Relaxed structures from a DFT study of CH4 adsorbed on bare Ni(100)

They can include metastable forms and reference structures, such as a clean host or a free molecule. Learned potentials proposed many of the starting structures, and made any amorphous part.

A slab (CH4Ni64, net moment 48.1 μB), relaxed in r2SCAN+rVV10 with the first 32 atoms held:
69
Lattice="9.8011 0 0 0 9.8011 0 0 0 22" pbc="T T F"
Ni 1.225 1.225 5
Ni 3.675 1.225 5
Ni 6.126 1.225 5
Ni 8.576 1.225 5
Ni 1.225 3.675 5
Ni 3.675 3.675 5
Ni 6.126 3.675 5
Ni 8.576 3.675 5
Ni 1.225 6.126 5
Ni 3.675 6.126 5
Ni 6.126 6.126 5
Ni 8.576 6.126 5
Ni 1.225 8.576 5
Ni 3.675 8.576 5
Ni 6.126 8.576 5
Ni 8.576 8.576 5
Ni 0 0 6.733
Ni 2.45 0 6.733
Ni 4.901 0 6.733
Ni 7.351 0 6.733
Ni 0 2.45 6.733
Ni 2.45 2.45 6.733
Ni 4.901 2.45 6.733
Ni 7.351 2.45 6.733
Ni 0 4.901 6.733
Ni 2.45 4.901 6.733
Ni 4.901 4.901 6.733
Ni 7.351 4.901 6.733
Ni 0 7.351 6.733
Ni 2.45 7.351 6.733
Ni 4.901 7.351 6.733
Ni 7.351 7.351 6.733
Ni 1.222 1.222 8.487
Ni 3.672 1.227 8.493
Ni 6.13 1.227 8.491
Ni 8.579 1.222 8.488
Ni 1.227 3.672 8.492
Ni 3.685 3.686 8.519
Ni 6.115 3.686 8.518
Ni 8.575 3.671 8.492
Ni 1.226 6.13 8.492
Ni 3.685 6.115 8.518
Ni 6.114 6.114 8.518
Ni 8.575 6.13 8.492
Ni 1.222 8.579 8.488
Ni 3.671 8.575 8.492
Ni 6.13 8.575 8.491
Ni 8.579 8.579 8.488
Ni 0 0 10.163
Ni 2.448 0 10.163
Ni 4.901 0 10.162
Ni 7.353 0 10.163
Ni 0 2.448 10.163
Ni 2.445 2.445 10.158
Ni 4.902 2.423 10.156
Ni 7.355 2.447 10.161
Ni 0 4.901 10.162
Ni 2.422 4.902 10.156
Ni 7.379 4.901 10.155
Ni 0 7.353 10.163
Ni 2.446 7.355 10.161
Ni 4.901 7.379 10.155
Ni 7.355 7.355 10.158
Ni 4.907 4.906 10.303
H 4.307 4.336 12.108
H 5.615 5.616 12.326
C 4.911 4.936 12.822
H 5.474 4.233 13.432
H 4.214 5.524 13.416

A slab (CH4Ni64, net moment 48.1 μB), relaxed in r2SCAN+rVV10 with the first 32 atoms held:
69
Lattice="9.8011 0 0 0 9.8011 0 0 0 22" pbc="T T F"
Ni 1.225 1.225 5
Ni 3.675 1.225 5
Ni 6.126 1.225 5
Ni 8.576 1.225 5
Ni 1.225 3.675 5
Ni 3.675 3.675 5
Ni 6.126 3.675 5
Ni 8.576 3.675 5
Ni 1.225 6.126 5
Ni 3.675 6.126 5
Ni 6.126 6.126 5
Ni 8.576 6.126 5
Ni 1.225 8.576 5
Ni 3.675 8.576 5
Ni 6.126 8.576 5
Ni 8.576 8.576 5
Ni 0 0 6.733
Ni 2.45 0 6.733
Ni 4.901 0 6.733
Ni 7.351 0 6.733
Ni 0 2.45 6.733
Ni 2.45 2.45 6.733
Ni 4.901 2.45 6.733
Ni 7.351 2.45 6.733
Ni 0 4.901 6.733
Ni 2.45 4.901 6.733
Ni 4.901 4.901 6.733
Ni 7.351 4.901 6.733
Ni 0 7.351 6.733
Ni 2.45 7.351 6.733
Ni 4.901 7.351 6.733
Ni 7.351 7.351 6.733
Ni 1.222 1.222 8.488
Ni 3.671 1.227 8.492
Ni 6.13 1.226 8.492
Ni 8.579 1.222 8.488
Ni 1.226 3.671 8.491
Ni 3.687 3.686 8.518
Ni 6.115 3.685 8.519
Ni 8.574 3.671 8.492
Ni 1.226 6.13 8.491
Ni 3.688 6.115 8.518
Ni 6.115 6.115 8.518
Ni 8.575 6.13 8.491
Ni 1.222 8.579 8.488
Ni 3.671 8.575 8.492
Ni 6.13 8.575 8.492
Ni 8.579 8.579 8.488
Ni 0 0 10.163
Ni 2.448 0 10.163
Ni 4.901 0 10.162
Ni 7.353 0 10.163
Ni 0 2.449 10.163
Ni 2.446 2.447 10.16
Ni 4.9 2.423 10.156
Ni 7.356 2.446 10.159
Ni 0 4.901 10.162
Ni 2.421 4.901 10.152
Ni 7.379 4.901 10.154
Ni 0 7.353 10.163
Ni 2.446 7.355 10.159
Ni 4.901 7.378 10.156
Ni 7.355 7.355 10.161
Ni 4.898 4.904 10.307
H 5.617 4.569 12.101
H 3.937 5.295 12.321
C 4.834 4.904 12.816
H 4.558 4.035 13.411
H 5.275 5.692 13.422

A slab (CH4Ni64, net moment 48.1 μB), relaxed in r2SCAN+rVV10 with the first 32 atoms held:
69
Lattice="9.8011 0 0 0 9.8011 0 0 0 22" pbc="T T F"
Ni 1.225 1.225 5
Ni 3.675 1.225 5
Ni 6.126 1.225 5
Ni 8.576 1.225 5
Ni 1.225 3.675 5
Ni 3.675 3.675 5
Ni 6.126 3.675 5
Ni 8.576 3.675 5
Ni 1.225 6.126 5
Ni 3.675 6.126 5
Ni 6.126 6.126 5
Ni 8.576 6.126 5
Ni 1.225 8.576 5
Ni 3.675 8.576 5
Ni 6.126 8.576 5
Ni 8.576 8.576 5
Ni 0 0 6.733
Ni 2.45 0 6.733
Ni 4.901 0 6.733
Ni 7.351 0 6.733
Ni 0 2.45 6.733
Ni 2.45 2.45 6.733
Ni 4.901 2.45 6.733
Ni 7.351 2.45 6.733
Ni 0 4.901 6.733
Ni 2.45 4.901 6.733
Ni 4.901 4.901 6.733
Ni 7.351 4.901 6.733
Ni 0 7.351 6.733
Ni 2.45 7.351 6.733
Ni 4.901 7.351 6.733
Ni 7.351 7.351 6.733
Ni 1.224 1.225 8.495
Ni 3.674 1.226 8.495
Ni 6.127 1.226 8.498
Ni 8.577 1.225 8.494
Ni 1.226 3.675 8.502
Ni 3.678 3.677 8.506
Ni 6.124 3.677 8.508
Ni 8.576 3.675 8.501
Ni 1.225 6.126 8.494
Ni 3.677 6.123 8.498
Ni 6.124 6.123 8.502
Ni 8.576 6.126 8.493
Ni 1.225 8.577 8.494
Ni 3.675 8.576 8.493
Ni 6.126 8.576 8.497
Ni 8.576 8.577 8.492
Ni 2.45 -0.001 10.165
Ni 7.352 -0.001 10.165
Ni 0 2.448 10.167
Ni 2.45 2.448 10.166
Ni 4.899 2.44 10.165
Ni 7.353 2.448 10.166
Ni 0 4.903 10.166
Ni 2.444 4.903 10.165
Ni 4.896 4.907 10.184
Ni 7.361 4.903 10.164
Ni 0 7.352 10.164
Ni 2.45 7.352 10.164
Ni 4.899 7.358 10.163
Ni 7.352 7.352 10.164
Ni 0 9.8 10.164
Ni 4.9 9.8 10.165
H 4.71 5.047 12.601
H 5.173 3.394 13.086
H 6.393 4.692 13.074
C 5.347 4.454 13.267
H 5.095 4.702 14.298

A slab (CH4Ni64, net moment 48.1 μB), relaxed in r2SCAN+rVV10 with the first 32 atoms held:
69
Lattice="9.8011 0 0 0 9.8011 0 0 0 22" pbc="T T F"
Ni 1.225 1.225 5
Ni 3.675 1.225 5
Ni 6.126 1.225 5
Ni 8.576 1.225 5
Ni 1.225 3.675 5
Ni 3.675 3.675 5
Ni 6.126 3.675 5
Ni 8.576 3.675 5
Ni 1.225 6.126 5
Ni 3.675 6.126 5
Ni 6.126 6.126 5
Ni 8.576 6.126 5
Ni 1.225 8.576 5
Ni 3.675 8.576 5
Ni 6.126 8.576 5
Ni 8.576 8.576 5
Ni 0 0 6.733
Ni 2.45 0 6.733
Ni 4.901 0 6.733
Ni 7.351 0 6.733
Ni 0 2.45 6.733
Ni 2.45 2.45 6.733
Ni 4.901 2.45 6.733
Ni 7.351 2.45 6.733
Ni 0 4.901 6.733
Ni 2.45 4.901 6.733
Ni 4.901 4.901 6.733
Ni 7.351 4.901 6.733
Ni 0 7.351 6.733
Ni 2.45 7.351 6.733
Ni 4.901 7.351 6.733
Ni 7.351 7.351 6.733
Ni 1.225 1.225 8.499
Ni 3.676 1.225 8.498
Ni 6.128 1.227 8.509
Ni 8.573 1.227 8.504
Ni 1.225 3.676 8.495
Ni 3.676 3.676 8.495
Ni 6.127 3.673 8.505
Ni 8.574 3.674 8.501
Ni 1.226 6.126 8.494
Ni 3.675 6.127 8.493
Ni 6.125 6.125 8.5
Ni 8.577 6.126 8.495
Ni 1.226 8.576 8.492
Ni 3.675 8.575 8.492
Ni 6.125 8.577 8.499
Ni 8.577 8.576 8.494
Ni 0.007 2.452 10.165
Ni 2.45 2.451 10.166
Ni 4.89 2.452 10.165
Ni 7.357 2.455 10.184
Ni 0.001 4.902 10.165
Ni 2.45 4.902 10.165
Ni 4.898 4.902 10.165
Ni 7.353 4.908 10.165
Ni 0.002 7.351 10.164
Ni 2.45 7.351 10.163
Ni 4.898 7.351 10.166
Ni 7.352 7.351 10.166
Ni 0.001 9.799 10.165
Ni 2.45 9.799 10.165
Ni 4.898 9.798 10.165
Ni 7.353 9.791 10.164
H 7.513 2.595 12.594
H 7.002 0.959 13.091
H 5.821 2.292 13.069
C 6.859 2.025 13.264
H 7.119 2.273 14.292

A slab (CH4Ni64, net moment 40.8 μB), relaxed in rev-vdW-DF2 with the first 32 atoms held:
69
Lattice="9.8913 0 0 0 9.8913 0 0 0 22.2024" pbc="T T F"
Ni 1.236 1.236 5.046
Ni 3.709 1.236 5.046
Ni 6.182 1.236 5.046
Ni 8.655 1.236 5.046
Ni 1.236 3.709 5.046
Ni 3.709 3.709 5.046
Ni 6.182 3.709 5.046
Ni 8.655 3.709 5.046
Ni 1.236 6.182 5.046
Ni 3.709 6.182 5.046
Ni 6.182 6.182 5.046
Ni 8.655 6.182 5.046
Ni 1.236 8.655 5.046
Ni 3.709 8.655 5.046
Ni 6.182 8.655 5.046
Ni 8.655 8.655 5.046
Ni 0 0 6.795
Ni 2.473 0 6.795
Ni 4.946 0 6.795
Ni 7.419 0 6.795
Ni 0 2.473 6.795
Ni 2.473 2.473 6.795
Ni 4.946 2.473 6.795
Ni 7.419 2.473 6.795
Ni 0 4.946 6.795
Ni 2.473 4.946 6.795
Ni 4.946 4.946 6.795
Ni 7.419 4.946 6.795
Ni 0 7.419 6.795
Ni 2.473 7.419 6.795
Ni 4.946 7.419 6.795
Ni 7.419 7.419 6.795
Ni 1.236 1.236 8.567
Ni 3.709 1.236 8.565
Ni 6.183 1.236 8.566
Ni 8.655 1.236 8.566
Ni 1.236 3.709 8.566
Ni 3.71 3.71 8.567
Ni 6.181 3.71 8.567
Ni 8.655 3.709 8.565
Ni 1.236 6.183 8.566
Ni 3.71 6.181 8.567
Ni 6.181 6.181 8.567
Ni 8.655 6.183 8.566
Ni 1.236 8.655 8.567
Ni 3.709 8.655 8.566
Ni 6.183 8.655 8.566
Ni 8.655 8.655 8.566
Ni 0 0 10.261
Ni 2.473 0 10.26
Ni 4.946 0 10.26
Ni 7.418 0 10.261
Ni 0 2.473 10.26
Ni 2.473 2.473 10.26
Ni 4.946 2.469 10.257
Ni 7.418 2.473 10.259
Ni 0 4.946 10.26
Ni 2.47 4.946 10.258
Ni 4.944 4.947 10.268
Ni 7.423 4.946 10.257
Ni 0 7.418 10.261
Ni 2.473 7.418 10.26
Ni 4.946 7.422 10.258
Ni 7.418 7.418 10.26
H 4.77 5.075 12.861
H 6.458 4.876 13.433
H 5.328 3.483 13.471
C 5.417 4.57 13.596
H 5.098 4.855 14.606

A slab (CH4Ni64, net moment 40.5 μB), relaxed in vdW-DF2 with the first 32 atoms held:
69
Lattice="10.2343 0 0 0 10.2343 0 0 0 22.9724" pbc="T T F"
Ni 1.279 1.279 5.221
Ni 3.837 1.279 5.221
Ni 6.397 1.279 5.221
Ni 8.955 1.279 5.221
Ni 1.279 3.837 5.221
Ni 3.837 3.837 5.221
Ni 6.397 3.837 5.221
Ni 8.955 3.837 5.221
Ni 1.279 6.397 5.221
Ni 3.837 6.397 5.221
Ni 6.397 6.397 5.221
Ni 8.955 6.397 5.221
Ni 1.279 8.955 5.221
Ni 3.837 8.955 5.221
Ni 6.397 8.955 5.221
Ni 8.955 8.955 5.221
Ni 0 0 7.031
Ni 2.558 0 7.031
Ni 5.118 0 7.031
Ni 7.676 0 7.031
Ni 0 2.558 7.031
Ni 2.558 2.558 7.031
Ni 5.118 2.558 7.031
Ni 7.676 2.558 7.031
Ni 0 5.118 7.031
Ni 2.558 5.118 7.031
Ni 5.118 5.118 7.031
Ni 7.676 5.118 7.031
Ni 0 7.676 7.031
Ni 2.558 7.676 7.031
Ni 5.118 7.676 7.031
Ni 7.676 7.676 7.031
Ni 1.279 1.279 8.865
Ni 3.837 1.279 8.864
Ni 6.397 1.279 8.865
Ni 8.955 1.279 8.865
Ni 1.279 3.837 8.864
Ni 3.838 3.838 8.863
Ni 6.397 3.838 8.864
Ni 8.955 3.837 8.864
Ni 1.279 6.397 8.865
Ni 3.838 6.397 8.864
Ni 6.396 6.396 8.865
Ni 8.955 6.397 8.864
Ni 1.279 8.955 8.865
Ni 3.837 8.955 8.864
Ni 6.397 8.955 8.864
Ni 8.955 8.956 8.865
Ni 0 0 10.611
Ni 2.559 0 10.611
Ni 5.117 0 10.611
Ni 7.676 0 10.611
Ni 0 2.559 10.611
Ni 2.559 2.559 10.611
Ni 5.117 2.557 10.609
Ni 7.675 2.559 10.611
Ni 0 5.117 10.611
Ni 2.557 5.117 10.609
Ni 5.115 5.115 10.609
Ni 7.678 5.117 10.608
Ni 0 7.676 10.611
Ni 2.559 7.676 10.611
Ni 5.117 7.678 10.608
Ni 7.676 7.676 10.61
H 5.029 5.024 13.596
H 5.233 6.761 13.928
H 6.644 5.676 13.964
C 5.579 5.76 14.185
H 5.409 5.574 15.245
